Calculated properties

Q: What does r²SCAN+rVV10 give for a surface Ru atom (bonded to 6 Al and 4 Ru, and to 2 C of the adsorbate; 0.2 Å above the adsorbate-free surface's top heavy atom) beside intact adsorbed Mo(CO)6 on clean RuAl(110) (θ = 1.00 nm⁻²) (remark: at best metastable, as a reacted form is lower)?
A: The shortest Ru–Al bond length is 2.58 angstrom, the max. Ru-Al bond distance is 2.77 angstrom, the shortest Ru-Ru bond distance is 2.93 angstrom, the length of the longest ruthenium–ruthenium bond is 3.12 angstrom, the shortest Ru–C bond length to the adsorbate is 2.01 angstrom and the largest Ru(surface)–C(adsorbate) bond distance is 2.39 angstrom.

Q: What does optB88-vdW//rev-vdW-DF2 give for the reaction Ti(C6H6)* → Ti(cyclo[CCHCHCHCHCH])* + H* on Al-terminated Al3Ti(110) (remark: the same calculation in rev-vdW-DF2 missed its lab check)?
A: The E_a from the adsorbed reactant is 1.82 eV.

Q: What does PBE0-D3(BJ)/SMD//B3LYP-D4 give for aqueous-phase In–O bond scission by HF + H₃O⁺ in the In₂O₃ model cluster InF₂(H₂O)-OIn(OH)₂(H₂O) (3 extra explicit H2O, [etchant] = 1 M (pre-associated), not the lowest path found, metal first coordinates the incoming group) (remark: this method missed its lab check; the metal has fewer neighbors than in many solids, so may react far more easily than its film; the metal may hold too few waters; ωB97M-V's barriers on metals are below measured ones; forms with a further bridge, which can be much lower, were left out)?
A: The Gibbs energy of activation at 25 °C taken as the largest increase from the reactants or any preceding minimum is 55.4 kJ/mol.

Task: estimate the ωB97M-V//ωB97X-D3(BJ) result for the gas-phase dissociation LaFCl2⁺ → LaFCl + Cl⁺ (remark: not checked against measurements).
Answer: dissociation energy at 0 K 8.42 eV

Task: estimate the ωB97X-D3(BJ) result for gaseous MnBr2⁺ (quintet, cation of: manganese dibromide).
Answer: Hirshfeld partial charge on manganese 0.79 e, Hirshfeld (stockholder) charge of each Br atom 0.11 e, Hirshfeld spin population ρ_spin(Mn) 4.62 and Hirshfeld atomic spin population of each Br -0.31

Task: estimate the DFT (r2SCAN) result for Si on Ru's site paired with one Ru vacancy in Ru2Si [Pnma] (remark: not checked against measurements).
Answer: complex binding energy for Ru vacancy and Si on Ru's site (positive means attraction) 0.32 eV

Task: estimate the r²SCAN+rVV10 with HSE06 band edges result for the Al(B) defect in hexagonal BN (remark: may be too deep; the host's gap may be too narrow; the carriers may be the host's own).
Answer: trap level E_t − E_v (0/2−) 5.07 eV and trap depth E_c − E_t (0/2−) 0.44 eV

Task: estimate the r²SCAN ΔSCF result for B on C's site next to N on C's site in C [Fd-3m] (charge 0, atom: N with 3 C at 1.53 Å and 1 B at 1.60 Å, part of the defect) (remark: such values missed their lab check).
Answer: N 1s core-level binding energy shift relative to substitutional N on the C site in charge state +1 -1.76 eV, N 1s initial-state CLS vs. N_C (q = +1) -2.03 eV and final-state contribution to the N 1s core-level shift relative to N on the C site in charge state +1 0.27 eV

Q: What does DFT (r2SCAN) give for the Al-terminated θ-CuAl2(110) / 11 atomic planes of Ta-terminated rock-salt TaN(111) / Al-terminated θ-CuAl2(110) junction (listed from the bottom up, matched at 3:7:3 surface cells, strained by up to 2.1%, each crystal's close-packed rows turned from the last one's by 17° then 17°) (remark: an idealized interface; a lower structure may exist)?
A: The interlayer distance between the lower CuAl₂ and TaN is 2.26 angstrom, the d_min(Al-N) between the bottom CuAl₂ and the TaN is 3.53 angstrom, the d_min(Al-Ta) between the bottom CuAl₂ and the TaN is 2.76 angstrom, the d_min(Cu-N) between the bottom CuAl₂ and the TaN is 3.30 angstrom and the d_min(Cu-Ta) between the bottom CuAl₂ and the TaN is 2.54 angstrom.

Q: What does HSE06+D3(BJ) give for an O dangling bond backed by one Al near the amorphous Al₂O₃/monolayer WSe₂ interface (distance from interface 2 into the amorphous Al₂O₃: 1.2 Å) (remark: one site in one model)?
A: The total spin magnetic moment (q = 0) is 1 μB, the shortest bond length of the O atom, to Al, charge state 0 is 1.794 angstrom, the atomic charge of O in the intrinsic atomic orbital basis, charge state 0 is -0.54 e and the Hirshfeld spin moment of the O atom carrying the most spin, charge state 0 is 0.85 μB.

Q: What does DFT (r2SCAN) give for a Ga atom (neighbours O at 1.85, 1.87 and 1.92 Å; H at 1.57 Å; nearest metal Zn at 3.04 Å; 1.57 Å from the defect) at an O vacancy holding two H (charge +2; as one H on metal and a hydroxyl; the missing O was bonded to 2 In and 1 Ga; nearest metals Ga at 1.8 Å, In at 2.4 Å, Zn at 2.9 Å, In at 3.0 Å and In at 3.7 Å) in a-InGaZnO₄ (cooling rate 270 K/ps) (remark: such values missed their lab check; a learned potential made the glass)?
A: The NQCC C_Q for Ga-71 is -27.9 MHz and the asymmetry η_Q of the quadrupole coupling tensor is 0.55.

Q: What does harmonic transition-state theory on RPBE//rev-vdW-DF2 give for the bond-breaking step CO₂* → CO* + O* on oxygen-precovered molybdenum (110), 6.2 O nm⁻² (supercell area of 1.12 nm²) (remark: the layer rearranges into a higher form than its reference, and a lower one may exist)?
A: The base-10 logarithm of the forward reaction rate constant in s⁻¹ at 200 °C is 10.6, the base-10 logarithm of the forward reaction rate constant in s⁻¹ at 300 °C is 11.1, the base-10 logarithm of the forward reaction rate constant in s⁻¹ at 400 °C is 11.5 and the log10(k_rev/s⁻¹) at 300 °C, per site at unit coverages is -3.8.

Q: What does DFT (LDA) give for wurtzite-structure GaN containing 16.7 at.% magnesium and 16.7 at.% titanium relative to total cations (fully relaxed, one Ga₃₂Mg₈Ti₈N₄₈ SQS, uniform switching through the layered hexagonal (P6_3/mmc) structure) (remark: the same calculation in r2SCAN+rVV10 missed its lab check; real films switch at far lower fields)?
A: The intrinsic coercive field from the maximum slope of the switching path, forward is 23.4 MV/cm and the intrinsic coercive field from the maximum slope of the switching path, backward is 24.4 MV/cm.

Q: What does r²SCAN-D4//ωB97X-D3(BJ) give for dissociative ionization of gas-phase VO(NH₂)₂ by electron impact to give V(NH₂)₂⁺ + O + 2e⁻ (remark: not checked against measurements)?
A: The thermochemical threshold at 0 K is 13.74 eV.

Q: What does optB88-vdW//r²SCAN+rVV10 give for an inhibitor layer of 1,2,4-triazole (bound by triazole + OH* → C2H2N3* + H2O) on model SiOCH: methylated a-SiO₂, 2.8 Si-CH₃ nm⁻², 1.4 OH nm⁻² (surface cell area 1.45 nm²) (remark: r2SCAN+rVV10 missed its lab check on layers' densities and losses; another form might fill its gaps; one patch of a glass that a learned potential made; the slab may have a lower form; this layer may not form)?
A: The areal density at saturation (limit: no sites left, or further molecules bound more than 0.6 eV less strongly than the first) is 0.7 molecules per nm².

Task: estimate the rev-vdW-DF2 result for the Pt_Si defect 0.6 Å beneath the Co/Si-terminated (100) surface of CoSi.
Answer: perpendicular height of platinum measured from the outermost atoms of the clean surface -0.52 angstrom, shift of Pt from its lattice site 0.13 angstrom, shortest Pt–Co distance 2.40 angstrom, shortest Pt–Si distance 2.57 angstrom, Bader charge on Pt -0.65 e and largest host-lattice atomic displacement u_max 0.18 angstrom

Q: What does DFT (r2SCAN) give for wz-AlN with Hf and compensating vacancies on 6.25% and 2.08% of the cation lattice sites, respectively ((0001) film, 0% biaxial strain, one Al₄₄Hf₃N₄₈ SQS) (remark: the same calculation in r2SCAN+rVV10 missed its lab check)?
A: The thickness-extensional coupling factor squared, k_t² is 8.5 %.

Task: estimate the PBEsol on HSE06 geometries result for S on Si's site next to a vacancy of Si in diamond cubic Si [Fd-3m] (charge +1, spin 1/2, about Cs symmetry, nucleus: S with 3 Si at 2.31 to 2.32 Å, part of the defect, 4.03 Å from the atom with the most spin) (remark: rough, as it's sensitive to the k-mesh; the isotropic part lacks core polarization).
Answer: ³³S Fermi contact hyperfine coupling 7.69 MHz and b(³³S) [A∥ = a + 2b] 0.34 MHz

Q: What does ωB97M-V//ωB97X-D3(BJ) give for the prereactive complex in the gas-phase abstraction reaction of H atoms with WO₂Cl₂ forming WO₂Cl and HCl (2S+1 = 2) (remark: not checked against measurements; strong spin-orbit coupling is left out)?
A: The H − H(separated reactants) at 298 K is 2.4 kJ/mol.

Q: What does DFT (PBEsol) give for perovskite SrTiO3 with 4 Ba for Sr in 8 formula units (one quasi-random cell, (001) film at +1% biaxial strain, space group Ama2, pseudocubic axes a ≤ b) (remark: not checked against measurements; for one orientation of the dopants)?
A: The unit-cell edge length a is 3.980 angstrom, the cell length b is 3.980 angstrom, the cell parameter along the c axis is 3.902 angstrom, the formula unit volume V_fu is 61.82 Å^3 and the average M–X–M angle between connected octahedra is 172.8 deg.

Q: What does r²SCAN+rVV10 give for the reaction SiCl4 → SiCl3* + Cl* on amorphous Al₂O₃ surface bearing 7.2 OH groups per nm² (surface cell area 1.11 nm²) (remark: this method missed its lab check on barriers; a higher saddle may lie on the way; one patch of a glass that a learned potential made; other bonds change too; the slab has a lower form)?
A: The transition-state energy relative to the separated reactants is -0.72 eV.

Q: What does transition-state theory on PBEsol with r²SCAN+rVV10's prefactor give for a single Al adatom at an A-type step on Al(111) with Ge in every other edge site (remark: the same calculation in r2SCAN+rVV10 missed its lab check on barriers; the adatom is metastable, as it's lower once it enters or rearranges the surface; the added element's arrangement is assumed)?
A: The hopping rate per path for step descent at 25 °C is 660000 s⁻¹, the hopping rate per path for step descent at 100 °C is 1.4e+07 s⁻¹, the hopping rate per path for step descent at 250 °C is 4.7e+08 s⁻¹ and the hopping rate per path for step descent at 400 °C is 3.3e+09 s⁻¹.

Task: estimate the harmonic transition-state theory on optB88-vdW//rev-vdW-DF2 result for the splitting of surface-bound MoBr₂ into surface-bound MoBr and one bromine adatom on the (001) face of beta-Mo₂N terminated by molybdenum and nitrogen (remark: the same calculation in rev-vdW-DF2 missed its lab check on barriers).
Answer: base-10 logarithm of the forward reaction rate constant in s⁻¹ at 200 °C 8.2, base-10 logarithm of the forward reaction rate constant in s⁻¹ at 300 °C 8.9, base-10 logarithm of the forward reaction rate constant in s⁻¹ at 400 °C 9.5 and log10(k_rev/s⁻¹) at 300 °C, per site at unit coverages 9.5

Task: estimate the DFT (r2SCAN) result for antipolar o-HfO₂ (Pbca) with 6.25% Fe cation substitution compensated by 1.56% vacancies on the O sublattice (cell and ions relaxed to zero stress, single Hf₃₀Fe₂O₆₃ SQS cell) (remark: not checked against measurements).
Answer: energy referenced to the polar Pca21 structure -9.1 meV per formula unit

Task: estimate the HSE06 ΔSCF on r²SCAN geometries result for a Zn atom (neighbours O at 1.89, 2.11, 2.15 and 2.15 Å; H at 1.85 Å; nearest metal Ga at 2.89 Å; 1.85 Å from the defect) at an O vacancy holding two H (charge +2; as one H on metal and a hydroxyl; the missing O was bonded to 2 In and 2 Zn; nearest metals Zn at 1.9 Å, In at 2.2 Å, In at 2.2 Å, Zn at 2.6 Å and Zn at 3.5 Å) in amorphous In-Ga-Zn oxide (In:Ga:Zn = 2:1:1) (remark: not checked against measurements; a learned potential made the glass; without the cell's charged background, about 0.2 eV higher per unit of positive charge).
Answer: Zn 2p binding energy relative to the average for zinc in the defect-free film 0.53 eV

Q: What does r²SCAN-D4//ωB97X-D3(BJ) give for the gas-phase dissociation IrCp(CO)(PF3) → Ir(CO)(PF3) + Cp (remark: not checked against measurements)?
A: The D_0 is 4.27 eV.

Q: What does DFT (r2SCAN) give for orthorhombic TiSi₂ [Fddd, orthorhombic] (C54 cell with b < a < c, fully relaxed shear deformation in the (011)[011̄] slip system)?
A: The lowest Christoffel eigenvalue ρv² over all propagation directions at 14% shear strain is 65.8 GPa and the lowest Christoffel eigenvalue ρv² over all propagation directions at 17.5% shear strain is 57.4 GPa.

Q: What does HSE06+rVV10 on r²SCAN+rVV10 geometries give for single Sn atom on freestanding 1T-ZrS₂ monolayer with two S vacancies at nearest sites on opposite faces (remark: not checked against measurements; may not be converged; the empty opening is metastable; assumes that the spin changes freely)?
A: The penetration barrier through the sheet from the landing site is 0.24 eV.

Q: What does PBEsol at r²SCAN's lattice give for Sn(Hf)-Hᵢ in monoclinic HfO₂ [P2₁/c, monoclinic] (charge state +1, C1 symmetry)?
A: The H-O bond distance at the defect site is 0.996 angstrom and the H···O distance from the defect H atom to the nearest acceptor it points toward is 1.925 angstrom.

Task: estimate the rev-vdW-DF2//r²SCAN+rVV10 result for the reaction N-H* + WCl5 → N-WCl4* + HCl (first ligand exchange) on β-Si₃N₄(0001), surface coverage 6.0 NH₂ nm⁻² and 6.0 NH nm⁻² (1.50 nm² supercell) (remark: r2SCAN+rVV10 missed its lab check on barriers; a lower path may exist).
Answer: activation energy from an intermediate 0.53 eV, transition-state energy relative to the separated reactants -0.82 eV and reverse barrier from an intermediate 0.28 eV

Task: estimate the DFT (PBEsol) result for wurtzite-structure GaN containing 16.7 at.% zinc and 16.7 at.% hafnium relative to total cations ((0001) film, -2% biaxial strain, one Ga₃₂Zn₈Hf₈N₄₈ SQS) (remark: the same calculation in r2SCAN+rVV10 missed its lab check).
Answer: high-frequency dielectric constant perpendicular to the c axis 6.44 and out-of-plane optical dielectric constant (parallel to c) 6.73

Task: estimate the r²SCAN+rVV10 result for PCl₃ adsorbed on the hydroxylated monoclinic ZrO₂ (1̄11) surface (4.5 bridging OH/nm²) (intact molecule, surface coverage 0.75 nm^-2) (remark: at best metastable, as a reacted form is lower in r2SCAN+rVV10).
Answer: net charge of the adsorbed species by Bader partitioning -0.01 e and vacuum level shift ΔE_vac due to adsorption -0.05 eV